Computed values

When the (001) surface of BaLa2Ta2N6 (I4/mmm) (ending in half a plane of Ba over 2 N) is calculated with DFT-r2SCAN, the work function is 0.98 eV.
When a strontium-on-zirconium substitution adjacent to a fluorine-on-oxygen substitution (Sr_Zr–F_O) in monoclinic ZrO2 is calculated with PBE0, the binding energy (positive if they attract) (F_O(+1) + Sr_Zr(-2) → F_O–Sr_Zr(-1)) is 0.87 eV.